At the SCAN level, HfNi₄Ag [No. 216] shows a density of states N(E) averaged over approximately E_F ± 0.4 eV of 0.693 states/eV per atom.
According to DFT (r2SCAN), Ta₂Co [No. 140] has a formation enthalpy of -0.18 eV per atom.
At the DFT (PBEsol) level, BaAu₂AlGa [No. 25] (1/1 superlattice) (remark: doubtful: differences from other cells or methods may come from unequal k-meshes, smearings or other settings) shows a density of states N(E) averaged over approximately E_F ± 0.4 eV of 0.549 states/eV per atom.
At the BEEF-vdW level, LiBa₂CuO₄ [No. 123] (remark: doubtful) shows a hole conductivity effective mass (directional harmonic mean) of 1.199 m_e.